Calculated properties

LDA run on SnSiGe2 (space group I-42d), Sb_Ge defect, 1 in 16 finished: calculated widest gap near the Fermi level = 0.324 eV, calculated gap between filled and empty levels = 0.000 eV
rev-vdW-DF2 run on monoclinic InGaO3, (001)-oriented surface, 5.9 Å film finished: ionization potential = 6.9 eV
PBEsol run on rutile GeO2 (space group P42/mnm), (100) surface, 4.4 Å film finished: electron affinity = 5.9 eV
PBEsol+D3(BJ) run on rock salt cesium iodide, neutral V_I defect, 32-atom cell finished: net spin moment of the cell = 0.959 μB, largest spin moment on one atom = 0.006 μB
r²SCAN run on Cd2InGa3O8 (space group R-3m), neutral Cd_Ga defect, 28-atom cell, from the pure elements (remark: doubtful: it includes the strain energy of another functional's geometry) finished: defect formation energy = 3.7 eV
optB88-vdW run on CeIr2Si2 (space group P4/nmm), neutral V_Si defect (4-fold site), 30-atom cell, from the pure elements (remark: doubtful: it includes the strain energy of another functional's geometry) finished: defect formation energy = 1.3 eV
r²SCAN run on InAlPSb (space group Pm) finished: highest zone-centre vibration of the computed cell = 373.9 cm⁻¹
SevenNet-l3i5 (machine-learned potential) run on YIn2N3 (space group Immm), (001)-oriented surface, 10.0 Å film finished: surface energy = 1.6 J/m²